Calculations on a rutile TiO2 supercell (16 formula units) containing 1 oxygen vacancy and 2 Er substituting for Ti (lowest-energy configuration found, zero stress, space group P1) with r2SCAN+rVV10 (remark: not checked against measurements; the rutile cell can't hold a distortion that may lower it) yield an effective coordination number of Er of 6, a largest displacement of Er from its ideal site of 0.27 Å and a largest displacement of O from its ideal site of 0.37 Å.
With r2SCAN+rVV10, we obtain for the tetragonal (P42/nmc) phase of ZrO2 doped with Er on 12.5% of cation sites, with 3.12% of the O sites vacant for charge compensation (zero external stress, random alloy modelled by one Zr28Er4O62 SQS) an effective coordination number of Er of 7.8, a mean bond length of Er of 2.324 Å, an effective coordination number of Zr of 6.8, a mean bond length of Zr of 2.156 Å, an effective coordination number of O of 3.5 and a mean bond length of O of 2.174 Å.
Calculations on antipolar orthorhombic (Pbca) HfO2 with Er on 6.25% of the cation sites and compensating vacancies on 1.56% of the O sites (stress-free, one quasi-random Hf30Er2O63 cell) with r2SCAN+rVV10 yield an effective coordination number of Er of 6.9, a mean bond length of Er of 2.274 Å, an effective coordination number of Hf of 6.7, a mean bond length of Hf of 2.127 Å, an effective coordination number of O of 3.4 and a mean bond length of O of 2.132 Å.